Computed values

When one added water molecule (whole or as two hydroxyls) in amorphous In-Ga-Zn oxide (In:Ga:Zn = 4:1:1) (at a site beside a void where it rests at charge 0 as two hydroxyls, with O bonded to In at 2.06 Å, In at 2.18 Å, and O bonded to Zn at 1.98 Å, In at 2.10 Å) is calculated with DFT-HSE06 (remark: a learned potential made the glass; not checked against measurements, and a related check on crystals missed; one site in one model; includes a lasting rearrangement of the glass), the energy of the dissociated state (two OH groups) relative to the molecular state is -1.24 eV.